Calculated properties

Crystal; Symmetry; System; Theory; Cleavage energy per unit area [meV Å⁻²]; Mean of the two principal surface stresses (tension positive) [N/m]
GeSi₂As₃(201̄); C2/m; As termination above 2 As; r2SCAN+rVV10; 18.7; 0.3
Ba8Pt3P; R-3m; (0001) surface, ending in 4 Ba over Pt3P; r2SCAN+rVV10; 35.7; 0.0
Sb₂S(0001); P3̄m1; Sb termination above Sb and S; r2SCAN+rVV10; 29.5; 1.0
GeS₂(001); P4₂/nmc; S termination above Ge; r2SCAN+rVV10; 19.4; 0.1
C₆H₈Li₂O₄(001); P1̄; H termination above H and 2 H; r2SCAN+rVV10; 8.8; 0.0
SbOF3; P-1; (100) surface, ending in F over F and F; r2SCAN+rVV10; 12.2; 0.0
Ti2TeSe6; C2/m; (20-1) surface, ending in 3 Se over Ti2Te; r2SCAN+rVV10; 19.3; 0.0
SnSe₂(0001); R3̄m; Se termination above Sn; r2SCAN+rVV10; 16.8; 0.1
TiSe₃(001); P2₁/m; 2 Se termination above Ti; r2SCAN+rVV10; 23.1; 0.0
C₈H₄O₄Sn(001); C2; H termination above H and C; r2SCAN+rVV10; 11.0; 0.1
VSe5; Cmcm; (010) surface, ending in 2 Se over Se; r2SCAN+rVV10; 18.4; 0.0
ZrTiTe4; P2/m; (001) surface, ending in 2 Te over ZrTi; r2SCAN+rVV10; 23.2; 0.1
Bi₂Ge₂S₅(0001); P3̄m1; S termination above Bi; r2SCAN+rVV10; 18.2; 0.1
SI2O6; C2/c; (001) surface, ending in O over 2 O; r2SCAN+rVV10; 20.3; 0.1
In₂HfF₆(0001); P3̄m1; In termination above 3 F; r2SCAN+rVV10; 18.6; -0.1
TiS₂(0001); P6₃/mmc; S termination above Ti; r2SCAN+rVV10; 14.5; 0.0